First-principles data

Task: estimate the transition-state theory on r2SCAN+rVV10 result for the reaction P-O + H2O → P-OH + H-O of one molecule with one P-O bond in amorphous Si28B6P4O75 (BPSG, 3 B : 2 P : 14 Si) (for cleavage of one typical 1.56 Å bond between the P under attack (bound to 4 O) and the departing O (bound to 1 P and 1 Si, bond angle 147°)) (remark: not checked against measurements; the glass is a bond-switching model; other bonds change too; may be several orders of magnitude too high; the highest of 2 saddles; the H passes by way of another atom; a higher saddle may lie on the way; no tunnelling or back reaction).
Answer: decadic logarithm of the rate in s⁻¹, normalised per bond, with the dissolved molecules in equilibrium with 1 bar of gas at 25 °C -15.1

Q: What does transition-state theory on r2SCAN+rVV10 give for the reaction Si-N + H2S → Si-SH + H-N of one molecule with one Si-N bond in Si3N4 (amorphous) (a single typical 1.74 Å bond between the attacked Si (bound to 4 N) and the leaving N (bound to 3 Si, angles to the bond 109° and 130°)) (remark: not checked against measurements; a learned potential made the glass; other bonds change too; may be several orders of magnitude too high; the attacked bond doesn't fully break; no tunnelling or back reaction)?
A: The decadic logarithm of the rate in s⁻¹, normalised per bond, with the dissolved molecules in equilibrium with 1 bar of gas at 25 °C is -73.5.

Task: estimate the transition-state theory on r2SCAN+rVV10 result for the reaction Si-O + NH3 → Si-NH2 + H-O of one molecule with one Si-O bond in Al2SiO5 (amorphous) (at one 1.6 Å bond selected for low product energy, attacked Si coordinated by 4 O, leaving O by 1 Si and 1 Al, Si–O–Al angle 156°) (remark: not checked against measurements; a learned potential made the glass; other bonds change too; may be several orders of magnitude too high; the search is unsure in glasses with a metal; the highest of 3 saddles; rough, as the saddle's unstable mode wasn't resolved; a higher saddle may lie on the way; no tunnelling or back reaction).
Answer: decadic logarithm of the rate in s⁻¹, normalised per bond, with the dissolved molecules in equilibrium with 1 bar of gas at 25 °C -26.5

Task: estimate the transition-state theory on r2SCAN+rVV10 result for the reaction Si-H + HF → Si-F + H2 of one molecule with one Si-H bond in hydrogenated amorphous silicon, with 10% H (modelled as H12Si108) (at one 1.5 Å bond picked as typical, with the attacked Si bonded to H at 1.50, Si at 2.35, Si at 2.36 and Si at 2.36 Å, and the leaving H to 1 Si) (remark: not checked against measurements; a learned potential made the glass; some cells of the glass have a lower form; may be several orders of magnitude too high; no tunnelling or back reaction).
Answer: decadic logarithm of the rate in s⁻¹, normalised per bond, with the dissolved molecules in equilibrium with 1 bar of gas at 25 °C -15.8

Task: estimate the transition-state theory on r2SCAN+rVV10 result for the reaction In-O + H2O → In-OH + H-O of one molecule with one In-O bond in amorphous In2O3 (at one 2.23 Å bond picked as typical, with the attacked In bonded to 6 O, and the leaving O to 4 In at angles of 101°, 103° and 114° to the bond) (remark: not checked against measurements; a learned potential made the glass; other bonds change too; may be several orders of magnitude too high; the search is unsure in glasses with a metal; rough, as the saddle's unstable mode wasn't resolved; includes a lasting rearrangement of the glass; no tunnelling or back reaction).
Answer: decadic logarithm of the rate in s⁻¹, normalised per bond, with the dissolved molecules in equilibrium with 1 bar of gas at 25 °C -18.1

Q: What does transition-state theory on r2SCAN+rVV10 give for the reaction Si-O + H2O → Si-OH + H-O of one molecule with one Si-O bond in Y2Si2O7 (amorphous) (single site chosen for a low-energy product: bond length 1.7 Å, Si under attack bound to 4 O, departing O bound to 2 Si and 1 Y with angles of 128° and 139° to that bond) (remark: not checked against measurements; a learned potential made the glass; other bonds change too; may be several orders of magnitude too high; the search is unsure in glasses with a metal; the highest of 3 saddles; the H passes by way of another atom; rough, as the saddle's unstable mode wasn't resolved; no tunnelling or back reaction)?
A: The decadic logarithm of the rate in s⁻¹, normalised per bond, with the dissolved molecules in equilibrium with 1 bar of gas at 25 °C is -16.6.

Q: What does transition-state theory on r2SCAN+rVV10 give for the reaction Si-O + H2O → Si-OH + H-O of one molecule with one Si-O bond in HfSiO4 (amorphous) (for one 1.68 Å Si–O bond selected for low product energy, attacked Si coordinated by 4 O, leaving O by 2 Si, Si–O–Si angle 130°) (remark: not checked against measurements; a learned potential made the glass; other bonds change too; the search is unsure in glasses with a metal; no tunnelling or back reaction)?
A: The decadic logarithm of the rate in s⁻¹, normalised per bond, with the dissolved molecules in equilibrium with 1 bar of gas at 400 °C is -10.3 and the decadic logarithm of the rate in s⁻¹, normalised per bond, with the dissolved molecules in equilibrium with 1 bar of gas at 900 °C is -3.2.

Task: estimate the transition-state theory on r2SCAN+rVV10 result for the reaction Si-O + H2O → Si-OH + H-O of one molecule with one Si-O bond in ZrSiO4 (amorphous) (one scissile bond (1.64 Å, chosen for a low TS), attacked Si center bound to 4 O, leaving-group O to 1 Si and 2 Zr at 100° and 137° to the scissile bond) (remark: not checked against measurements; a learned potential made the glass; other bonds change too; may be several orders of magnitude too high; the search is unsure in glasses with a metal; the highest of 2 saddles; the attacked bond doesn't fully break; no tunnelling or back reaction).
Answer: decadic logarithm of the rate in s⁻¹, normalised per bond, with the dissolved molecules in equilibrium with 1 bar of gas at 25 °C -5.7